GGA-PBEsol run on Ni₂AgAl₃ (112̄0) (P3m1), 8.3 Å thick layer finished: electronic DOS in a window of about ±0.2 eV centered on the Fermi energy = 0.650 states/eV per atom
r2SCAN meta-GGA run on Au₈Cu₃ (C2/m), neutral Cu vacancy (next to 12 Au), supercell size: 33 atoms finished: electronic DOS in a window of about ±0.4 eV centered on the Fermi energy = 0.280 states/eV per atom
DFT-LDA run on Mo₂RuCu (110) (P4mm), 4.5 Å thick layer (remark: doubtful) finished: electronic DOS in a window of about ±0.2 eV centered on the Fermi energy = 0.886 states/eV per atom
GGA-PBEsol run on W₅Mo₄ (100) (C2/m), 14.1 Å thick layer finished: electronic DOS in a window of about ±0.2 eV centered on the Fermi energy = 0.837 states/eV per atom